We ran HSE06 on an H at an O vacancy site in amorphous In Si oxide with In and Si in the atomic ratio 5:1 (4-In environment, 4-site mean) (remark: a learned potential made the glass; not checked against measurements) and found that its reaction energy per H of filling the vacancy from H2 gas (negative if favourable) (charge +2 when empty and +1 when filled, Fermi level at the conduction band minimum) is -0.36 eV.
We ran HISS on an O vacancy filled by one H in amorphous In-Ga-Zn oxide, In:Ga:Zn atomic ratio 5:1:6 (mean of the values at the individual sites) (remark: a learned potential made the glass; not checked against measurements) and found that its reaction energy per H of filling the vacancy from H2 gas (negative if favourable) (charge 0 when empty and +1 when filled, Fermi level at the conduction band minimum) is -0.31 eV.